HSE06 predicts that the orthorhombic AlInO₃ (100) surface (Pnma) (t_film = 10.5 Å) has an electron affinity of 4.29 eV.
HSE06 predicts that trigonal ZnMnBaF₆ (P312) has a calculated widest gap near the Fermi level of 4.717 eV, a calculated gap between filled and empty levels of 4.717 eV and a largest spin moment on one atom of 4.642 μB.
HSE06 gives the monoclinic In₂SeS (100) surface (P2/m) (t_film = 9.3 Å) a calculated band gap of 0.00 eV.
HSE06 gives O substituting for F (site 3 of 3) in Mg2AgF5 (Cmcm) (1 in 30) a lattice constant a of 3.872 Å, a lattice constant b of 10.34 Å, a lattice constant c of 10.08 Å, a mean distance from the doped site to its 2 nearest neighbours of 2.049 Å and a change in volume per atom of -0.591 %.
r²SCAN+rVV10 predicts that the (11-20) surface of Sr2P (R-3m) (8.9 Å film) has a density of states within about 0.2 eV of the Fermi level of 0.300 states/eV per atom.
HSE06 gives Ca2Zn11CuGe4 (I4/mmm) an energy of formation of -0.18 eV/atom.
HSE06+D3(BJ) predicts that a sheet of Ti2Sn3S4Se6 (Cm) (1 layer) (remark: doubtful) has an electron affinity of 5.25 eV.
MACE-MPA-0 (machine-learned potential) gives TaV3Mn4Co8 (Pm-3m) an energy of mixing from TaMnCo2 and VMnCo2 in the Fm-3m structure of 14.70 meV/atom.